Calculated properties

| formula | symmetry | system | functional | result |
|---|---|---|---|---|
| Ga3PAs2 | Imm2 | -2.25% uniaxial strain along [001] | PBE | E_strain 2.870 meV atom⁻¹; σ (uniaxial, tension positive) -1.763 GPa |
| ZnSn₃O₄ | P4mm | pressurized to 3 GPa | PBE | length of lattice vector a 5.411 Å; length of lattice vector c 4.573 Å; density 6.021 g/cc; avg. NN distance rNN 2.098 Å |
| ordered CdS₀.₂Se₀.₈ | R3m | under biaxial strain of +3% in the (001) plane | MACE-MPA-0 (machine-learned potential) | volume per atom 30.5 Å^3/atom |
| InLiO | P4/mmm | (001) plane strained biaxially by +1.5%, remaining dimensions unchanged | MACE-MPA-0 (machine-learned potential) | E_strain 2.536 meV atom⁻¹; mean biaxial stress (tension positive) 1.904 GPa |